First-principles data

| Compound | Space group | Case | Theory | Remark | Result |
|---|---|---|---|---|---|
| tetragonal Sr2AlBiO6 | P4/mmm, No. 123 | in the Sr2AlTaO6 lattice | SCAN | - | D(E) averaged from about 0.2 eV below to about 0.2 eV above EF 0.017 states/eV per atom |
| tetragonal Rb3K3Ag2O2 | P4mm, No. 99 | - | DFT-r2SCAN | doubtful: it includes the strain energy of another functional's geometry | E − E(P-4m2 ordering) -0.700 meV/atom |